We ran DFT (PBEsol) on Ba2AlGa3Se8 [Pm] and found that its volume is 28.1 Å³/atom.
When tetragonal IrAgSn4 [P4/mmm] is calculated with DFT (PBEsol), the density of states within about 0.2 eV of the Fermi level is 0.396 states/eV per atom, the Drude plasma energy (mean over directions) is 5.320 eV, the Drude plasma energy (in the basal plane) is 4.991 eV, the resistivity times mean free path, ρλ (mean over directions) is 14.34 10⁻¹⁶ Ω m², the resistivity times mean free path, ρλ (in the basal plane) is 16.78 10⁻¹⁶ Ω m² and the resistivity times mean free path, ρλ (along c) is 11.11 10⁻¹⁶ Ω m².
When CuCdGaS3 [Cm] is calculated with PET-OMAD-S (machine-learned potential), the bulk modulus is 73 GPa.
When monoclinic Fr2Ga2Sb2O [C2/m] is calculated with HSE06 hybrid DFT, the calculated smallest direct gap is 0.993 eV.
When VTa2NbC4 [Pmmm] is calculated with HISS, the density of states within about 0.2 eV of the Fermi level is 0.310 states/eV per atom.
When tetragonal KNbO3 (ε_[001] = +2%, uniaxial) is calculated with DD-r2SCANH, the calculated band gap is 3.62 eV.
When orthorhombic Mg3SSe2 [Immm] is calculated with HSE06 hybrid DFT, the calculated band gap is 2.89 eV.
We ran r2SCAN meta-GGA on BaZnGa [P-6m2] and found that its formation energy is -0.36 eV/atom.
When trigonal SnGe [P3m1] is calculated with BLYP, the calculated band gap is 0.00 eV.
When tetragonal SnSi7 [P-4m2] (+1.2% isotropic strain within the (001) plane) is calculated with HSE06 hybrid DFT, the calculated band gap is 0.82 eV.
We ran AK13 on monoclinic HgZnSeTe [Cc] and found that its mean electron effective mass is 0.11 m_e.
When rhombohedral VMoF6 [R-3] is calculated with DFT (PBEsol), the calculated band gap is 0.00 eV.